DFT results

compound & space group & system & functional & remark & result \\
\hline
4H-silicon carbide & P6$_3$mc, no. 186 & carbon self-interstitial, net spin 1 μB at charge -1 and 0 μB at charge -2 & HISS & such values missed their lab check & structural relaxation energy of the q = -1 state from the atomic positions of the q = -2 state 0.56 eV; electron–phonon coupling strength (Huang–Rhys factor) in charge state -1, from the geometry of charge state -2 9.7; effective phonon energy at charge -1, -1/-2 configuration coordinate 52 meV; structural relaxation energy of the q = -2 state from the atomic positions of the q = -1 state 0.50 eV; electron–phonon coupling strength (Huang–Rhys factor) in charge state -2, from the geometry of charge state -1 7.9; effective phonon energy at charge -2, -1/-2 configuration coordinate 57 meV \\
InGaZnO4 & P2/m & interstitial Ga, with its cations ordered, net spin 1 μB at charge +2 and 0 μB at charge +1, in a metastable form at charge +1 & r2SCAN meta-GGA & one charge is never the lowest (negative U); the same atoms are lower as another defect; such values missed their lab check & structural relaxation energy of the q = +2 state from the atomic positions of the q = +1 state 0.64 eV; electron–phonon coupling strength (Huang–Rhys factor) in charge state +2, from the geometry of charge state +1 15; effective phonon energy at charge +2, +2/+1 configuration coordinate 32 meV; effective phonon energy at charge +1, +2/+1 configuration coordinate 29 meV; emission FWHM at 0 K for hole capture in charge state +1 0.46 eV \\
diamond cubic silicon & - & pair made of a platinum substitutional and an interstitial hydrogen atom, net spin 1 μB at charge 0 and 0 μB at charge -1 & HISS & the spin is unsure; such values missed their lab check & structural relaxation energy of the q = 0 state from the atomic positions of the q = -1 state 0.17 eV; electron–phonon coupling strength (Huang–Rhys factor) in charge state 0, from the geometry of charge state -1 14; effective phonon energy at charge 0, 0/-1 configuration coordinate 12 meV; structural relaxation energy of the q = -1 state from the atomic positions of the q = 0 state 0.16 eV; electron–phonon coupling strength (Huang–Rhys factor) in charge state -1, from the geometry of charge state 0 10; effective phonon energy at charge -1, 0/-1 configuration coordinate 16 meV \\
alpha-quartz silica & - & oxygen self-interstitial, net spin 0 μB at charge 0 and 1 μB at charge -1 & HISS & a lower electronic state was found; such values missed their lab check & structural relaxation energy of the q = 0 state from the atomic positions of the q = -1 state 4.10 eV \\